Computed values

According to PBEsol ΔSCF on r2SCAN+rVV10 geometries, an F atom (in F4W; bonded to W; F-W 1.85 Å) of the adsorbed product of the step WF5* → WF4* + F* (earlier: WF6 dissociates at its bond to F) on bare (-111) surface of monoclinic HfO2 (adsorption density 0.76 nm⁻²) (remark: not checked against measurements; the product may have lower forms; less sure, as electrons probably drifted into a level that the hole pulls down) has a ΔBE(F 1s) vs. F bonded to W in WF6(g) of -2.69 eV.